CdZr (P4/nmm), r2SCAN lattice parameters and atomic positions | r²SCAN+SOC | average Fermi velocity: 5.66 ×10⁵ m/s
V$_2$Nb$_4$Si$_5$ (Ibam), relaxed using the r2SCAN functional, c the shortest axis and b the longest | LAK | average Fermi velocity: 2.96 ×10⁵ m/s
hexagonal Laves phase Be$_2$Mo, r2SCAN lattice parameters and atomic positions | LAK | average Fermi velocity: 4.45 ×10⁵ m/s
Sn$_4$Sr (Cmcm), after r2SCAN structural relaxation, unit cell with a < c < b | r²SCAN+SOC | average Fermi velocity: 8.25 ×10⁵ m/s
NbInS$_2$ (P-6m2), r2SCAN lattice parameters and atomic positions | LAK | average Fermi velocity: 5.15 ×10⁵ m/s
Tl$_3$Lu (Pm-3m), r2SCAN lattice parameters and atomic positions | r²SCAN+SOC | average Fermi velocity: 8.67 ×10⁵ m/s
Ga$_2$V$_3$N (P4$_1$32), r2SCAN lattice parameters and atomic positions | r²SCAN+SOC (remark: a lower, magnetic state may exist) | average Fermi velocity: 1.58 ×10⁵ m/s
NiLaSb (P6$_3$/mmc), r2SCAN lattice parameters and atomic positions | DFT-HSE06 | average Fermi velocity: 4.93 ×10⁵ m/s
Ag$_7$Ca$_2$ (Cmcm), r²SCAN geometry, b < a < c setting | r²SCAN+SOC | average Fermi velocity: 7.37 ×10⁵ m/s
rock salt LuTe, r2SCAN lattice parameters and atomic positions | DFT-PBEsol (remark: without dispersion, so weakly bound layers or chains may lie too far apart; the lattice has imaginary phonons at 295 K in one or more functionals) | average Fermi velocity: 8.28 ×10⁵ m/s
Al$_8$Cu$_4$Y (I4/mmm), r2SCAN lattice parameters and atomic positions | DFT-r2SCAN | average Fermi velocity: 7.13 ×10⁵ m/s
PtCaGe (Pnma), r²SCAN geometry, b < a < c setting | DFT-r2SCAN | average Fermi velocity: 5.95 ×10⁵ m/s
Al$_2$Sr$_3$Ge$_2$ (Immm), structure optimized with r2SCAN, axes chosen so that c > b > a | r²SCAN+SOC | average Fermi velocity: 4.90 ×10⁵ m/s
Ti3Pt5 (Ibam), r2SCAN structure, axes a < c < b | DFT-PBEsol | average Fermi velocity: 2.63 ×10⁵ m/s
orthorhombic WTe$_2$, structure optimized with r2SCAN, axes chosen so that c > b > a | r²SCAN+SOC (remark: without dispersion, so weakly bound layers or chains may lie too far apart; its Fermi surface is small, so slight doping could change this greatly) | average Fermi velocity: 2.35 ×10⁵ m/s
TiSb$_2$ (I4/mcm), r2SCAN lattice parameters and atomic positions | DFT-HSE06 | average Fermi velocity: 4.87 ×10⁵ m/s
TaTe$_4$ (P4/mcc), r2SCAN lattice parameters and atomic positions | LAK (remark: without dispersion, so weakly bound layers or chains may lie too far apart) | average Fermi velocity: 5.20 ×10⁵ m/s
V3CAs (Cmcm), r2SCAN structure, axes a < c < b | r²SCAN+SOC | average Fermi velocity: 3.06 ×10⁵ m/s
enargite-type Cu$_3$SbS$_4$, structure relaxed with r2SCAN, axes chosen so that a > b > c | DFT-PBEsol (remark: its Fermi surface is small, so slight doping could change this greatly; it has a gap, or nearly one, in some functional, so may be no metal) | average Fermi velocity: 1.61 ×10⁵ m/s
Ta3B4 (Immm), r2SCAN structure, axes a < b < c | LAK | average Fermi velocity: 8.17 ×10⁵ m/s
RhTiSi (Pnma), r²SCAN geometry, b < a < c setting | LAK | average Fermi velocity: 2.25 ×10⁵ m/s
Al$_3$Pt$_5$ (Pbam), relaxed using the r2SCAN functional, c the shortest axis and b the longest | DFT-PBEsol | average Fermi velocity: 5.35 ×10⁵ m/s
ZnHf$_2$ (I4/mmm), r2SCAN lattice parameters and atomic positions | DFT-PBEsol | average Fermi velocity: 4.53 ×10⁵ m/s
AgCsCl$_3$ (I4/mmm), r2SCAN lattice parameters and atomic positions | DFT-r2SCAN (remark: without dispersion, so weakly bound layers or chains may lie too far apart) | average Fermi velocity: 4.99 ×10⁵ m/s
OsHfP (P-62m), r2SCAN lattice parameters and atomic positions | r²SCAN+SOC | average Fermi velocity: 3.52 ×10⁵ m/s
LaI2 (I4/mmm), r2SCAN structure | DFT-HSE06 (remark: without dispersion, so weakly bound layers or chains may lie too far apart) | average Fermi velocity: 6.09 ×10⁵ m/s
Pd$_3$NaO$_4$ (Pm-3n), r2SCAN lattice parameters and atomic positions | DFT-PBEsol | average Fermi velocity: 2.93 ×10⁵ m/s
Sn$_2$Ru (I4/mcm), r2SCAN lattice parameters and atomic positions | LAK | average Fermi velocity: 7.02 ×10⁵ m/s
Mo$_6$SnSe$_8$ (R-3), r2SCAN lattice parameters and atomic positions | DFT-PBEsol | average Fermi velocity: 1.98 ×10⁵ m/s
Al$_4$Zr$_5$ (P6$_3$/mcm), r2SCAN lattice parameters and atomic positions | DFT-HSE06 | average Fermi velocity: 3.78 ×10⁵ m/s
A15 IrNb$_3$, r2SCAN lattice parameters and atomic positions | r²SCAN+SOC | average Fermi velocity: 4.49 ×10⁵ m/s
Al$_{13}$Os$_4$ (C2/m), crystal structure from r²SCAN, cell edges b, c, a in order of increasing length | DFT-r2SCAN | average Fermi velocity: 4.97 ×10⁵ m/s